{"compound": "rhombohedral In₄NPSb₂", "space_group": "R3m", "system": "+3% (0001) biaxial strain", "method": "DFT-r2SCAN", "atomic volume [A^3/atom]": 28.6}
{"compound": "rhombohedral Al₂Ga₃In₂P₇", "space_group": "R3m", "system": "+1.5% uniaxial deformation along [11̄00]", "method": "DFT-PBEsol", "atomic volume [A^3/atom]": 21.8}
{"compound": "triclinic C₈H₆N₂O₂S₄", "space_group": "P1̄", "method": "r2SCAN-L", "harmonic mean of the directional hole effective masses [m₀]": 1.047}
{"compound": "ilmenite-type calcium metastannate", "system": "[0001], [11̄00] shear strain component = +2.25%", "method": "PET-OMat-S (machine-learned potential)", "energy relative to the unstrained structure [meV per atom]": 1.088, "shear stress [GPa]": 1.123}
{"compound": "PtCo3Pd", "space_group": "Imm2", "method": "DFT-HSE06", "theoretical E_gap [eV]": 0.00}
{"compound": "monoclinic BiAc₂Li₄K₂Sb₃", "space_group": "Cm", "method": "PET-MAD-S 1.6 (machine-learned potential)", "atomic volume [A^3/atom]": 30.8}
{"compound": "cubic PbMgK₂I₆", "space_group": "Fm3̄m", "method": "DFT-r2SCAN", "remark": "doubtful", "harmonic mean of the directional hole effective masses [m₀]": 0.929}
{"compound": "monoclinic benzene (C₆H₆)", "space_group": "P2₁/c", "system": "-1.5% (001) biaxial strain", "method": "DD-PBE0", "theoretical minimum direct energy gap [eV]": 7.128}